Compound, System, Method, Remark, "Base-10 logarithm of the equilibrium fractional coverage of the intact adsorbate at 250 °C, without reactions"
"SiOCH, modeled as methylated amorphous SiO₂ with 2.8 Si-CH₃ and 1.4 OH per nm²", "bis(ethylcyclopentadienyl)ruthenium adsorbed on a full inhibitor layer of (diethylamino)trimethylsilane (bound by SiMe3(NEt2) + H* → SiC3H9* + C4H11N; 0.7 per nm²), 10 Pa gas pressure, 1.45 nm² cell", transition-state theory on r2SCAN+rVV10, not checked against measurements; one patch of a glass that a learned potential made; the slab may have a lower form; with estimated vibrations, -7.9